Computed values

| compound | space group | method | remark | enthalpy of mixing ΔH_mix from the R3 end members ScIn3O6 and ScGa3O6 [meV per atom] |
|---|---|---|---|---|
| ScIn2GaO6 | R3 | DFT-PBE | doubtful: it includes the strain energy of another functional's geometry | 9.347 |